First-principles data

AuAg9In2 (Cmmm, orthorhombic) / DFT (PBE) / mean atomic volume: 19 Å³ per atom
Pb2TiNbO6 (P4/mmm, tetragonal) / PW91 / formation energy per atom: -2.2 eV atom⁻¹
SnSi3 (P3m1) / DFT (PBE) / mean atomic volume: 24 Å³ per atom
Si2GeSn (P3m1, trigonal), -1.5% biaxial strain parallel to (0001) / DFT (r2SCAN) / mean atomic volume: 23 Å³ per atom